Simulation summary

A surface Pd atom (bonded to 9 Pd, and to C of the adsorbate; 0.2 Å above the adsorbate-free surface's top heavy atom; one of 2 alike) beside reacted AlEt3 (split into C2H5Al (on Pd) and 2 × C2H5 (on Pd)) on bare Pd(111) (coverage 0.95 per nm²) was studied in r2SCAN on r2SCAN+rVV10 geometries (remark: other products may be lower), where its Pd Bader charge (ground state) equals 0.07 e and its Q_Bader of Pd (final state, incl. core-hole charge) equals 0.21 e.